Computed values

In experiments on unstrained Cu2ZnGeS4 (phase not stated), the refractive index is 2.65 (at 886 nm, at photon energy 1.4 eV). Calculations on stannite CZGeS [I4̄2m, No. 121] (strained +3% in shear between [001] and [100]) with HSE06 yield an onset of strong absorption (10 per μm) of 2.526 eV, a reflectance at 589 nm of 24.77 %, a refractive index at 589 nm of 2.969, an extinction coefficient at 589 nm of 0.184, a refractive index at 193 nm of 2.602 and an extinction coefficient at 193 nm of 1.439.